DFT results

Calculations on AlTaZr$_4$ (Amm2) with HSE yield a transverse sound velocity v$_t$ of the polycrystalline aggregate of 2.030 km s⁻¹ and a θ$_D$ from the mean sound velocity of 247.3 K. Calculations on AlAs$_3$Ga$_3$P (Pmm2) with r2SCAN+D3(BJ) yield an average high-frequency dielectric constant of 10.12 and a directionally averaged long-wavelength refractive index of 3.181.